r2SCAN+rVV10 run on clean (0001) facet of Ru, tricarbonyl(1,3-cyclohexadiene)ruthenium adsorbed on a full inhibitor layer of bis(dimethylamino)dimethylsilane (bound by SiMe2(NMe2)2 → SiC6H17N2* + ½ H2; 1.9 per nm²), cell footprint 1.57 nm² (remark: it binds more strongly between the inhibitors) finished: shortest distance from the molecule's H to an inhibitor's H = 2.21 Å, height of the precursor's Ru above the undisturbed layer's top heavy atom = 1.9 Å, net Bader charge of the adsorbed molecule = -0.03 e